Simulation summary

InGaZnO4 with an amorphous structure, O atom (bonded to 1 In and 2 Ga; 2.43 Å from the defect) at interstitial H (charge -1; as H on metal; nearest metals Zn at 1.8 Å, Ga at 1.8 Å, In at 2.1 Å, In at 2.7 Å and Zn at 3.1 Å) / r²SCAN (remark: not checked against measurements; a learned potential made the glass; usually not the lowest form at this charge; without the cell's charged background, about 0.2 eV higher per unit of positive charge; with the core hole its sign may differ) / initial-state O 1s binding-energy shift (relative to its element's mean in the defect-free film) -0.13 eV / initial-state O 1s binding-energy shift (relative to the same atom without the defect) -0.26 eV